Computed values

Task: estimate the CHGNet 0.3.0 (machine-learned potential) result for L12 Pt3Sn.
Answer: shear modulus (Hill average) 13.39 GPa, Young's modulus (Hill average) 39.41 GPa, elastic constant C11 249.1 GPa, elastic constant C12 222.7 GPa, elastic constant C44 13.51 GPa and Poisson's ratio (Hill average) 0.472

Task: estimate the PBE+U result for GdReB4 [Pbam].
Answer: net moment 1.17 μB/atom